Simulation summary

Formula & Space group & Functional & Volume per atom [Å3/atom] \\
\hline
monoclinic AgPbPuO$_5$ & C2/c & r2SCAN & 16.8 \\
TiCuZnSn & Pmmm & r2SCAN & 15.9 \\
tetragonal Sc$_3$RhAl$_2$ & P4/mmm & r2SCAN & 18.3 \\
V12Pt3Ga & Pmmm & r2SCAN & 13.7 \\